Computed values

Compound; Space group; Case; Functional; Surface energy [J/m2]
Ru₂GeSi (001) surface; P2₁, No. 4; 14.3 Å film; PBEsol; 2.46
NiCuZn₂ (110) surface; P4/mmm, No. 123; 5.8 Å film; PBE; 1.36